[r²SCAN] interstitial H near the interface of amorphous Al2O3 on ZnO(11-20), 0.8 Å into the ZnO from interface 1, bonded to 1 O at charge +1, bonded to 2 Zn at charge -1 (remark: one site in one model; shallow levels aren't counted; its depth differs with its charge): q (E_VBM ≤ E_F ≤ E_CBM, ZnO) = 1 e